Computed values

When Ca32Ti7TaN32(1-10) [P1] is calculated with DFT-r2SCAN, the surface energy is 0.95 J/m2.
We ran HSE06 with spin-orbit coupling on Hf7TiSn8O32 [Fmmm] and found that its band gap with spin-orbit coupling in HSE06 is 4.04 eV, its spin splitting at the valence edge in HSE06 is 0.000 meV, its linear coefficient of the valence edge's spin splitting in HSE06 is 0.00 eV Å, its share of Rashba's pattern in the valence edge's spins in HSE06 is 0.00 %, its spin splitting at the conduction edge in HSE06 is 0.000 meV and its linear coefficient of the conduction edge's spin splitting in HSE06 is 0.00 eV Å.